First-principles data

With r2SCAN on HSE06 geometries, we obtain for the O-N pair (O_N–N_B) in hexagonal BN (at the measured lattice, charge 0, spin 1/2, about Cs symmetry, nucleus: B with 3 N at 1.44 to 1.45 Å, 3.25 Å from the atom with the most spin) (remark: in a test radical the isotropic part was over 25% off the all-electron value) an a_iso(¹¹B) of -0.05 MHz and a b(¹¹B) (A∥ = a + 2b) of 0.61 MHz.